{"compound": "triclinic Mg₄Si₃GeN₈", "space_group": "P1", "system": "-1.2% [010] uniaxial strain", "method": "DFT (r2SCAN)", "remark": "without LO-TO splitting", "highest Γ-point phonon frequency [cm^-1]": 940}
{"compound": "Sr2CuIrIn4", "space_group": "Amm2", "method": "PET-OMat-S (machine-learned potential)", "remark": "without LO-TO splitting", "highest Γ-point phonon frequency [cm^-1]": 144}
{"compound": "Al3Ni2", "space_group": "Immm", "system": "-1% biaxial strain in the (100) plane", "method": "DFT (r2SCAN)", "remark": "without LO-TO splitting", "highest Γ-point phonon frequency [cm^-1]": 390}
{"compound": "tetragonal MgNaAsO₄", "space_group": "I4̄", "method": "DFT (PBEsol)", "remark": "without LO-TO splitting", "highest Γ-point phonon frequency [cm^-1]": 824}